DFT results

When the reaction [C4H9S]* + HfCl4 → Cl* + [C4H9S]HfCl3 at a full inhibitor layer of butanethiol (bound by BuSH + OH* → C4H9S* + H2O; 5.8 per nm²), less one molecule per cell, on hydroxylated h-La$_{2}$O$_{3}$(0001) with 10.0 OH nm⁻² (simulation cell cross-section 1.20 nm²) is calculated with HSE06-D3(BJ)//r²SCAN+rVV10 (remark: not checked against measurements; other bonds change too; the slab has a lower form; the surface has many forms, and lower ones may exist), the reaction energy (from the separated reactants to the separated products) is 0.39 eV.

When the reaction Ru(tmm)(CO)3 → Ru(tmm)(CO)2* + CO* (Ru(tmm)(CO)3 = tricarbonyl(trimethylenemethane)ruthenium) at a full inhibitor layer of diethyl disulfide (bound by Et2S2 → 2 C2H5S*; 2.5 per nm²), less one molecule per cell, on bare Ru(0001) (1.57 nm² cell) is calculated with rev-vdW-DF2//r²SCAN+rVV10 (remark: not checked against measurements; the inhibitors move aside, over an unknown barrier), the reaction energy (from the separated reactants to the adsorbed products) is -3.13 eV.

When the reaction MoCl5 → MoCl4* + Cl* at a full inhibitor layer of 1,2-ethanedithiol (bound by ethanedithiol → C2H5S2* + ½ H2; 3.4 per nm²) on clean (100)-oriented TiN surface (simulation cell cross-section 1.78 nm²) is calculated with rev-vdW-DF2//r²SCAN+rVV10 (remark: not checked against measurements; other bonds change too; the inhibitors move aside, over an unknown barrier; the reference layer relaxed to a lower form), the reaction energy (from the separated reactants to the adsorbed products) is -2.30 eV.

When the reaction CoCp(CO)2 → Co(CO)2* + C5H5* (CoCp(CO)2 = dicarbonyl(cyclopentadienyl)cobalt) at a full inhibitor layer of (dimethylamino)trimethylsilane (bound by SiMe3(NMe2) → SiC5H14N* + ½ H2; 2.0 per nm²) on pristine Co(0001) (simulation cell cross-section 1.47 nm²) is calculated with rev-vdW-DF2//r²SCAN+rVV10 (remark: not checked against measurements; other bonds change too; the inhibitors move aside, over an unknown barrier), the reaction energy (from the separated reactants to the adsorbed products) is -0.87 eV.

We ran ωB97M-V//r²SCAN+rVV10 on the reaction [C6H6O3P]* + Ru(tmm)(CO)3 → [C6H6O3P]Ru(tmm)(CO)2* + CO (Ru(tmm)(CO)3 = tricarbonyl(trimethylenemethane)ruthenium) at a full inhibitor layer of phenylphosphonic acid (bound by PhPO3H2 + OH* → PC6H6O3* + H2O; 3.4 per nm²) on a-SiO$_{2}$ with an OH site density of 4.1 sites/nm² (simulation cell cross-section 1.45 nm²) (remark: not checked against measurements; one patch of a glass that a learned potential made; the slab has a lower form) and found that its reaction energy (from the separated reactants to the adsorbed products) is 0.52 eV and its reaction energy (from the separated reactants to the separated products) is 0.72 eV.

We ran optB88-vdW//r²SCAN+rVV10 on the reaction C6H17N2Si* → CH2* + C5H15N2Si* at a full inhibitor layer of bis(dimethylamino)dimethylsilane (bound by SiMe2(NMe2)2 → SiC6H17N2* + ½ H2; 2.0 per nm²) on pristine Mo(110) (simulation cell cross-section 1.54 nm²) (remark: r2SCAN+rVV10 missed its lab check on layers' densities and losses; the products may lie far above their lowest places) and found that its reaction energy (to the adsorbed products) is -0.18 eV.

We ran r²SCAN+rVV10 on the reaction W(CO)6 → W(CO)5* + CO* at a full inhibitor layer of (dimethylamino)trimethylsilane (bound by SiMe3(NMe2) → SiC5H14N* + ½ H2; 2.0 per nm²) on pristine W(110) (simulation cell cross-section 1.48 nm²) (remark: not checked against measurements; the inhibitors move aside, over an unknown barrier) and found that its reaction energy (from the separated reactants to the adsorbed products) is -4.22 eV.

When the reaction O-H* + LaCp3 → O-La(C5H5)2* + CpH (LaCp3 = tris(cyclopentadienyl)lanthanum) at a full inhibitor layer of aniline (bound by aniline + OH* → C6H6N* + H2O; 4.2 per nm²), less one molecule per cell, on amorphous HfO2 with 6.7 OH per nm² (1.19 nm² cell) is calculated with ωB97M-V//r²SCAN+rVV10 (remark: not checked against measurements; a surface atom is drawn up, over an unknown barrier; one patch of a glass that a learned potential made), the reaction energy (from the separated reactants to the adsorbed products) is 0.37 eV and the reaction energy (from the separated reactants to the separated products) is 0.34 eV.

When the reaction HfCl4 → HfCl3* + Cl* at a full inhibitor layer of p-toluidine (bound by toluidine → C7H8N* + ½ H2; 4.0 per nm²) on pristine Cu(111) (simulation cell cross-section 1.48 nm²) is calculated with rev-vdW-DF2//r²SCAN+rVV10 (remark: not checked against measurements; the inhibitors move aside, over an unknown barrier), the reaction energy (from the separated reactants to the adsorbed products) is -0.02 eV.

When the reaction Mo(PhEt)* + H2 → Mo(H2)* + PhEt (with the co-reactant's H-H bond parted) on hydroxylated monoclinic ZrO2(-111), with 4.5 bridging OH per nm², carrying the product of Mo(PhEt)2 → Mo(PhEt)* + PhEt (simulation cell cross-section 1.33 nm²) is calculated with r²SCAN+rVV10 (remark: not checked against measurements; the precursor's own reaction is doubtful), the reaction energy (from the separated reactants to the separated products) is 1.70 eV and the reaction energy (from the separated reactants to the separated products, with the surface annealed) is 1.54 eV.

We ran rev-vdW-DF2//r²SCAN+rVV10 on the reaction SiMe2Cl2 → SiMe2Cl* + Cl* (with one of the surface's OH pulled off it and onto the Si in the product's settled form, so that the unit has no bond to the surface; SiMe2Cl2 = dichlorodimethylsilane) on a-Al$_{2}$O$_{3}$ with an OH site density of 7.2 sites/nm² (simulation cell cross-section 1.11 nm²) (remark: not checked against measurements; a product has no bond to the surface, and might desorb; one patch of a glass that a learned potential made; the slab has a lower form) and found that its reaction energy (from the separated reactants to the adsorbed products, with the surface annealed) is -1.21 eV.

When the reaction MoCl5 → MoCl4* + Cl* on bare cubic TaN(100), distorted (1.54 nm² cell) is calculated with optB88-vdW//r²SCAN+rVV10 (remark: not checked against measurements; a structure isn't fully relaxed; its electronic state is in doubt; the ideal slab's distortion is peculiar to this cell), the reaction energy (from the separated reactants to the adsorbed products) is -7.77 eV.

When the reaction MoCl5 → MoCl4* + Cl* at a full inhibitor layer of bis(dimethylamino)dimethylsilane (bound by SiMe2(NMe2)2 → SiC4H12N* + C2H6N*; 1.3 per nm²), less one molecule per cell, on pristine C54-TiSi$_{2}$(001) (simulation cell cross-section 1.57 nm²) is calculated with r²SCAN+rVV10 (remark: not checked against measurements; the slab has a lower form), the reaction energy (from the separated reactants to the adsorbed products) is -7.97 eV.

When the reaction MoCl5 → MoCl4* + Cl* at a full inhibitor layer of butylphosphonic acid (bound by BuPO3H2 → PC4H10O3* + H*; 2.8 per nm²) on wurtzite-structure (B4) CoO(0001) with 5.7 bridging OH per nm², standing in for the native oxide of cobalt (simulation cell cross-section 1.40 nm²) is calculated with rev-vdW-DF2//r²SCAN+rVV10 (remark: not checked against measurements; a product has no bond to the surface, and might desorb; other bonds change too; this method nearly closes the oxide's gap), the reaction energy (from the separated reactants to the adsorbed products) is -1.84 eV.

When the reaction N-H* + Hf(MeCp)2Me(OMe) → N-Hf(MeCp)2(OMe)* + CH4 (Hf(MeCp)2Me(OMe) = methoxo(methyl)bis(methylcyclopentadienyl)hafnium) on 2×1 reconstruction of Si(100) with one NH$_{2}$ and one H coadsorbed on each dimer and NH$_{2}$ at the same end of every dimer in a row (simulation cell cross-section 1.18 nm²) is calculated with r²SCAN+rVV10 (remark: not checked against measurements), the reaction energy (from the separated reactants to the adsorbed products) is -1.64 eV, the reaction energy (from the separated reactants to the separated products) is -1.55 eV and the desorption energy of the gaseous product is 0.09 eV.

We ran HSE06-D3(BJ)//r²SCAN+rVV10 on the reaction Ru(C6H6)(chd·H)* + H2 → Ru(chd·H)(H2)* + C6H6 (with the co-reactant's H-H bond parted) on amorphous WO3 with 4.1 OH per nm² (a model of tungsten's native oxide), carrying the product of O-H* + Ru(C6H6)(chd) → O-Ru(C6H6)(chd·H)* (simulation cell cross-section 1.46 nm²) (remark: not checked against measurements; one patch of a glass that a learned potential made) and found that its reaction energy (from the separated reactants to the separated products) is 0.18 eV.